thermal ALD of W on W(110) from WBr5, then HCOOH, doses: 10 Pa for 2 s then 100 Pa for 10 s, with 5 s purges by a mean-field microkinetic model on r2SCAN+rVV10//rev-vdW-DF2 (worse than guessing on published processes) (remark: this model missed its lab check; saturation is unsure, as dense layers rebuild the surface; no growth of W, with solid W17O47 favoured; that may be false, as this functional puts deposition too far uphill) => net growth per cycle (GPC) of W at 300 °C 0.00 atoms/nm², net growth per cycle (GPC) of W at 400 °C 0.00 atoms/nm²